{"formula": "Sc2Mg2Cu2AuZn", "sg": "P-4m2", "xc": "DFT (r2SCAN)", "shear modulus [GPa]": 41.8, "Young's modulus [GPa]": 108, "Poisson ratio": 0.29, "density [g/cm³]": 6.46, "hydrostatic bulk modulus [GPa]": 87.9, "universal anisotropy index": 1.2}
{"formula": "orthorhombic intermetallic BaCaZn", "sg": "Cmcm", "xc": "r2SCAN+rVV10", "shear modulus [GPa]": 10.3, "Young's modulus [GPa]": 25.7, "Poisson ratio": 0.25, "density [g/cm³]": 3.52, "hydrostatic bulk modulus [GPa]": 16.3, "universal anisotropy index": 0.70}
{"formula": "rhombohedral BaZrP2 (barium zirconium phosphide)", "sg": "R-3m", "xc": "r2SCAN+rVV10", "shear modulus [GPa]": 47.5, "Young's modulus [GPa]": 118, "Poisson ratio": 0.24, "density [g/cm³]": 4.88, "hydrostatic bulk modulus [GPa]": 76.3, "universal anisotropy index": 1.1}
{"formula": "trigonal Ga9As8N", "sg": "P31m", "xc": "DFT (r2SCAN)", "shear modulus [GPa]": 50.0, "Young's modulus [GPa]": 124, "Poisson ratio": 0.24, "density [g/cm³]": 5.40, "hydrostatic bulk modulus [GPa]": 78.2, "universal anisotropy index": 0.47}
{"formula": "orthorhombic intermetallic TaVCr", "sg": "Imma", "xc": "DFT (r2SCAN)", "shear modulus [GPa]": 99.2, "Young's modulus [GPa]": 261, "Poisson ratio": 0.32, "density [g/cm³]": 11, "hydrostatic bulk modulus [GPa]": 235, "universal anisotropy index": 0.05}
{"formula": "SrCaPt2Zn", "sg": "Imm2", "xc": "DFT (r2SCAN)", "shear modulus [GPa]": 34.5, "Young's modulus [GPa]": 90.5, "Poisson ratio": 0.31, "density [g/cm³]": 8.75, "hydrostatic bulk modulus [GPa]": 78.0, "universal anisotropy index": 0.35}
{"formula": "tetragonal LaIrGe2Si", "sg": "I4mm", "xc": "DFT (r2SCAN)", "shear modulus [GPa]": 61.1, "Young's modulus [GPa]": 156, "Poisson ratio": 0.28, "density [g/cm³]": 8.66, "hydrostatic bulk modulus [GPa]": 116, "universal anisotropy index": 0.04}
{"formula": "hexagonal intermetallic BaAg2Sn3", "sg": "P6/mmm", "xc": "DFT (r2SCAN)", "shear modulus [GPa]": 14.7, "Young's modulus [GPa]": 40.4, "Poisson ratio": 0.37, "density [g/cm³]": 7.26, "hydrostatic bulk modulus [GPa]": 51.5, "universal anisotropy index": 0.64}